r²SCAN+rVV10 with HSE06 band edges predicts that the LaCrO3(001)/Si(110) interface has a valence-band edge of LaCrO3 above that of Si of -2.31 eV and a conduction-band edge of LaCrO3 above that of Si of 0.983 eV.

r²SCAN+rVV10 with HSE06 band edges gives Fm-3m CaO(100) on Fm-3m RbBr(100) a valence-band edge of CaO above that of RbBr of 1.68 eV and a conduction-band edge of CaO above that of RbBr of 1.63 eV.